Computed values

the reaction SiH3Cl* → SiH2Cl* + H* on Si-terminated tetragonal MoSi2(112) precovered with 4.0 N(CH3)2 per nm², 1.24 nm² cell by harmonic transition-state theory on optB88-vdW//rev-vdW-DF2 (remark: the same calculation in rev-vdW-DF2 missed its lab check on clean surfaces' barriers) => log10 of the forward rate constant in s⁻¹ (200 °C) 3.8, log10 of the forward rate constant in s⁻¹ (300 °C) 5.1, log10 of the forward rate constant in s⁻¹ (400 °C) 6.0, log10 of the backward rate constant in s⁻¹ (300 °C, per site at unit coverages) 2.1, log10 of the reaction probability per collision from the gas (300 °C, if the layer doesn't block it) -6.8